## amorphous In-Ga oxide (In:Ga = 1:5), Ga atom (bonded to 4 O at 1.84 to 1.89 Å) (the 2nd highest in coupling of 3 such), defect-free, quenched sample 3
HSE06 on r²SCAN geometries results
remark: such values missed their lab check; a learned potential made the glass
⁷¹Ga C_Q: 10.9 MHz